Calculated properties

[mBJ] ordered CdSe0.25Te0.75 [Cm, monoclinic], -2.4% equibiaxial strain in (100): harmonic average of the effective mass of holes over crystal directions = 0.366 m_0
[rev-vdW-DF2] ordered MoSe0.5Te1.5 [Imm2, orthorhombic] (remark: doubtful): harmonic average of the effective mass of holes over crystal directions = 1.306 m_0
[GGA-PBE] orthorhombic Ba2O4Si, at a pressure of 6 GPa (remark: doubtful): harmonic average of the effective mass of holes over crystal directions = 2.366 m_0
[GLLB-SC] SnCl4 [P2/c] (remark: doubtful): harmonic average of the effective mass of holes over crystal directions = 2.471 m_0
[GLLB-SC] ordered ZnS0.25Se0.5Te0.25 [Aem2, orthorhombic]: harmonic average of the effective mass of holes over crystal directions = 0.279 m_0
[r²SCAN] ordered LiTa0.5Nb0.5O3 [Fm-3m, cubic], at a pressure of 2.5 GPa (remark: doubtful): harmonic average of the effective mass of holes over crystal directions = 1.595 m_0
[GGA-PBEsol] Ba3HfO9Ti2 [Cmmm, orthorhombic] (remark: doubtful): harmonic average of the effective mass of holes over crystal directions = 1.343 m_0
[GLLB-SC] ordered ScIn0.5Ga0.5Se3 [R3, rhombohedral] (remark: doubtful): harmonic average of the effective mass of holes over crystal directions = 0.755 m_0
[DFT-LDA] MoSeTe [R3m, rhombohedral], under +1.5% shear between [1-100] and [0001]: harmonic average of the effective mass of holes over crystal directions = 1.058 m_0
[PBE+D3(BJ)] SnSSe [C2/m]: harmonic average of the effective mass of holes over crystal directions = 0.754 m_0
[GGA-PBEsol] GeO2 [C222_1, orthorhombic], -1% equibiaxial strain in (001) (remark: doubtful): harmonic average of the effective mass of holes over crystal directions = 4.275 m_0
[GGA-PBEsol] InNbO4 [P-4m2]: harmonic average of the effective mass of holes over crystal directions = 1.640 m_0
[r²SCAN] Li5PS4Cl2 [Amm2]: harmonic average of the effective mass of holes over crystal directions = 1.480 m_0
[GGA-PBEsol] O6PbSrTi2 [P4/mmm, tetragonal] (remark: doubtful): harmonic average of the effective mass of holes over crystal directions = 1.401 m_0
[GGA-PBEsol] ordered Ga0.125Al0.875N [P3m1, trigonal], same cell size and shape as InAl7N8: harmonic average of the effective mass of holes over crystal directions = 0.765 m_0
[GGA-PBEsol] K3TaNb2O9 [Cm], -1% biaxial strain in the (100) plane (remark: doubtful): harmonic average of the effective mass of holes over crystal directions = 1.516 m_0
[PBE+D3(BJ)] ordered GaTe0.5Se0.5 [P-6m2, hexagonal], (0001) in-plane biaxial strain of -3%, no out-of-plane cell relaxation: harmonic average of the effective mass of holes over crystal directions = 0.236 m_0, strain-induced change in total energy = 17.58 meV/atom, average in-plane stress (σxx + σyy)/2 (tensile > 0) = -3.526 GPa
[GGA-PBEsol] GeHfO6Si [P2, monoclinic] (remark: doubtful): harmonic average of the effective mass of holes over crystal directions = 2.574 m_0
[mBJ] O7Sc3Ta [Cmmm, orthorhombic]: harmonic average of the effective mass of holes over crystal directions = 0.874 m_0
[GGA-PBE] ordered Na0.5Li0.5Ta0.5Nb0.5O3 [R3, rhombohedral], +1.5% equibiaxial strain in (0001) (remark: doubtful): harmonic average of the effective mass of holes over crystal directions = 2.772 m_0
[vdW-DF-C09] ordered Hf0.5Ti0.5O2 [Pmn2_1, orthorhombic], at a pressure of 4 GPa: harmonic average of the effective mass of holes over crystal directions = 1.913 m_0
[GGA-PBEsol] NbO5V [Cm, monoclinic], -1.6% equibiaxial strain in (001) (remark: doubtful): harmonic average of the effective mass of holes over crystal directions = 2.403 m_0
[r²SCAN] cubic perovskite CaHfO3 [Pm-3m] (remark: doubtful): harmonic average of the effective mass of holes over crystal directions = 1.260 m_0
[rVV10] ordered WS0.25Te1.75 [Pm, monoclinic]: harmonic average of the effective mass of holes over crystal directions = 1.561 m_0
[GGA-PBEsol] Cd2TiSnO6 [R3], +2% biaxial strain in the (0001) plane (remark: doubtful): harmonic average of the effective mass of holes over crystal directions = 1.487 m_0, strain-induced change in total energy = 8.976 meV/atom
[GGA-PBE] Ge3N8Si2Zr [Pm, monoclinic] (remark: doubtful): harmonic average of the effective mass of holes over crystal directions = 4.667 m_0
[PBE+D3] In2Se4Zn [Aem2, orthorhombic] (remark: doubtful): harmonic average of the effective mass of holes over crystal directions = 0.263 m_0
[GGA-PBE] La2LuAlO6 [Pm] (remark: doubtful): harmonic average of the effective mass of holes over crystal directions = 2.232 m_0
[GGA-PBEsol] ordered CsPbCl1.5Br1.5 [Cm, monoclinic], -1.6% equibiaxial strain in (100): harmonic average of the effective mass of holes over crystal directions = 0.159 m_0
[GGA-PBE] ordered Hg0.25Zn0.75S [Cm, monoclinic]: harmonic average of the effective mass of holes over crystal directions = 0.358 m_0
[TPSS] ordered AlAs0.5Sb0.5 [P-4m2, tetragonal]: harmonic average of the effective mass of holes over crystal directions = 0.205 m_0
[GGA-PBE] Al3InN5Y [Imm2, orthorhombic], same cell size and shape as YSc3InN5 (remark: doubtful): harmonic average of the effective mass of holes over crystal directions = 0.258 m_0